Computed values

amorphous InGaZnO4 of low density (4.75 g/cm³), In atom (neighbours O at 2.03, 2.12, 2.13 and 2.29 Å; H at 1.88 Å; nearest metal In at 3.10 Å; 1.88 Å from the defect) at an O vacancy holding one H (charge 0; as H on metal; the missing O was bonded to 3 In; nearest metals In at 2.3 Å, In at 2.3 Å, In at 3.0 Å, Zn at 3.2 Å and Ga at 3.2 Å); LAK on r²SCAN geometries (remark: not checked against measurements; a learned potential made the glass; the isotropic part lacks core polarization; this form is never the stable one in HSE06); a_iso(¹¹⁵In): -62.2 MHz; principal value of A(¹¹⁵In) with the smallest magnitude: -57.0 MHz; middle eigenvalue of the In-115 hyperfine matrix (ordered by magnitude): -63.9 MHz; principal hyperfine parameter Aii of ¹¹⁵In (largest in magnitude): -65.7 MHz